First-principles data

Task: estimate the DFT (PBEsol) result for tetragonal Nb2Ge [I4/mmm, tetragonal].
Answer: atomic volume 16.9 A^3/atom

Q: What does r2SCAN+rVV10 give for orthorhombic AgPbBiSe3 [Imm2, orthorhombic]?
A: The atomic volume is 25.9 A^3/atom.